First-principles data

## short-circuited Mo(110)/HfO2(001)/Mo(110) capacitor with a polar Pca2_1 film, 8 cation planes thick, bcc Mo strained to fit the film, abrupt single-domain model, polarization counted from cubic fluorite, with 1 O added for each outermost cation at its top interface, polarized toward the top interface
r2SCAN+rVV10 results
remark: not checked against measurements
out-of-plane polarization in the film's middle as a share of the bulk's: 100 %

## wurtzite-phase AlN(0001) layer between two platinum (111) contacts held at the same potential, 8 cation planes thick, fcc Pt strained to fit the film, abrupt single-domain model, with 1/3 N removed and 1/3 O added for each outermost cation at its top interface, polarized toward the top interface
r2SCAN+rVV10 results
remark: not checked against measurements; an electrode reconstructed
out-of-plane polarization in the film's middle as a share of the bulk's: 98 %

## MFM capacitor at 0 V (ferroelectric: Pca21 ZrO2 (111), both electrodes: Ag (111)), film: 6 cation layers, single domain, electrodes: FCC Ag strained to film, interfaces: abrupt, polarization reference: cubic fluorite
r2SCAN+rVV10 results
remark: not checked against measurements; the electrode is strained by up to 6.2%
out-of-plane polarization in the film's middle as a share of the bulk's: 82 %

## a shorted capacitor of polar (Pca21) Hf0.5Zr0.5O2 (001) between Ti-ended TiN(111) electrodes, 8 cation planes thick, ordered alloy, rock-salt TiN strained to fit the film, single domain, polarization counted from cubic fluorite, with Ga in place of all the outermost cations and 1/2 O removed for each outermost cation at its top interface, polarized toward the top interface
r2SCAN+rVV10 results
remark: not checked against measurements; an interface reacted
out-of-plane polarization in the film's middle as a share of the bulk's: 109 %

## short-circuited Ir/KNbO3/Ir heterostructure (tetragonal P4mm film, all layers (001)-oriented), 16-cation-plane film, NbO2-terminated at the bottom and KO-terminated at the top, Ir (fcc) strained to the film in-plane lattice, sharp interfaces, single domain, polarization up, toward the top electrode
r2SCAN+rVV10 results
remark: not checked against measurements; a band edge is near the Fermi level in r2SCAN+rVV10, so carriers may spill into the film
out-of-plane polarization in the film's middle as a share of the bulk's: 92 %

## short-circuited Mo(110)/Hf0.5Zr0.5O2(001)/Mo(110) capacitor with a polar Pca2_1 film, 8 cation planes thick, ordered alloy, bcc Mo strained to fit the film, abrupt single-domain model, polarization counted from cubic fluorite, with V in place of all the outermost cations and 1/2 O added for each outermost cation at its top interface, polarized toward the top interface
r2SCAN+rVV10 results
remark: not checked against measurements
out-of-plane polarization in the film's middle as a share of the bulk's: 109 %

## a shorted capacitor of tetragonal (P4mm) BaTiO3 (001) between Ru(0001) electrodes, 11 cation planes thick, ending in TiO2, hcp Ru strained to fit the film, abrupt single-domain model
r2SCAN+rVV10 results
remark: not checked against measurements; carriers spilled into the film in r2SCAN+rVV10, so barriers and fields reflect a pinned band edge, not the interface
out-of-plane polarization in the film's middle as a share of the bulk's: 49 %

## zero-bias junction of w-Ga0.67Sc0.33N(0001) with V-terminated VN(111) on both sides, thickness: 8 cation planes, alloy ordering: zigzag chains of the minority cation, electrodes: B1 VN strained to the film, domain state: single
r2SCAN+rVV10 results
remark: not checked against measurements; an interface reacted
out-of-plane polarization in the film's middle as a share of the bulk's: 102 %

## short-circuited Re(0001)/ZrO2(111)/Re(0001) capacitor with a polar Pca2_1 film, hcp rhenium constrained to the film's in-plane cell, film 6 cationic layers thick, one domain, sharp interfaces, polarization defined against the cubic fluorite parent
r2SCAN+rVV10 results
remark: not checked against measurements
out-of-plane polarization in the film's middle as a share of the bulk's: 94 %

## short-circuited Ru(0001)/HfO2(111)/Ru(0001) capacitor with a polar Pca2_1 film, 6 cation planes thick, hcp Ru strained to fit the film, abrupt single-domain model, polarization counted from cubic fluorite, with 1 O removed for each outermost cation at its top interface, polarized away from the top interface
r2SCAN+rVV10 results
remark: not checked against measurements
out-of-plane polarization in the film's middle as a share of the bulk's: 115 %